Computed values

| compound | space group | functional | bare Drude plasma energy [eV] | minimum principal-axis bare plasma energy ħω_p,min [eV] | lowest plasmon frequency [eV] | Q_LSP (−ε′/ε″) at 633 nm | opaque-surface solar absorptance α_sol [%] | light transmittance τv of a 10 nm layer [%] |
|---|---|---|---|---|---|---|---|---|
| GeNi2Y2 | #15 | r2SCAN meta-GGA | 2.31 | 2.12 | 14.54 | 0.09 | 44 | 28 |